The (11-20) surface plane of BaZn2Sb2 in P-3m1, no. 164 (slab thickness = 6.8 Å) was studied in GGA-PBEsol, where its E_vac − E_CBM equals 3.04 eV. The (100) surface plane of Na2TlPO4 in I-42m, no. 121 (slab thickness = 5.6 Å) was studied in r2SCAN+D3(BJ), where its E_vac − E_CBM equals 2.07 eV. Within HLE17, a (001) film of Mg2ZnO3 (about 13 Å thick ({100} on the underlying cubic axes), with Cd for the outermost Zn) is found to have an E_vac − E_CBM of 2.77 eV. Within r²SCAN, the (001) surface plane of SrGeSe3 in C2/m, no. 12 (slab thickness = 9.4 Å) is found to have an E_vac − E_CBM of 3.37 eV. The (010) surface of GaAl2P2Sb in Cm (10.0 Å film) was studied in r2SCAN+SOC, where its E_vac − E_CBM equals 4.34 eV. Within GGA-PBEsol, the (100) surface of Pb4SnSe5 in Immm (8.6 Å film) is found to have an E_vac − E_CBM of 3.69 eV. Within DFT-LDA, the (110) surface plane of InGa2Al2N5 in I4mm, no. 107 (slab thickness = 6.4 Å) is found to have an E_vac − E_CBM of 4.64 eV. A 2D form of ScSbSe2Te in Cm, no. 8 (2L) was studied in r2SCAN+D3(BJ) (remark: doubtful), where its E_vac − E_CBM equals 4.50 eV. Within r²SCAN, the (001) surface of MnTiF6 in Fm-3m (15.8 Å film) is found to have an E_vac − E_CBM of 5.09 eV. The (010) surface of SiGe in Cm (7.9 Å film, hydrogen-capped) was studied in WC, where its E_vac − E_CBM equals 3.29 eV. Within GGA-PBEsol, a 2D form of Hf5S8Se2 is found to have an E_vac − E_CBM of 5.15 eV. The (10-11) surface plane of BaMg2P2O8 in P-3, no. 147 (slab thickness = 8.0 Å) was studied in GGA-PBEsol, where its E_vac − E_CBM equals 1.91 eV. The (100) surface plane of FrNaH2 in P4/nmm, no. 129 (slab thickness = 9.0 Å) was studied in GGA-PBEsol, where its E_vac − E_CBM equals 1.07 eV. A sheet of In3Ga5Se4S4 in Pm (2 layers) was studied in N12 (remark: doubtful), where its E_vac − E_CBM equals 3.91 eV. Within r2SCAN+rVV10, the (11-20) surface plane of In3AlAs4 in P3m1, no. 156 (slab thickness = 6.3 Å) is found to have an E_vac − E_CBM of 4.24 eV. Within r²SCAN, the (100) surface of MgHg2Se3 in Imm2 (8.6 Å film) is found to have an E_vac − E_CBM of 4.45 eV.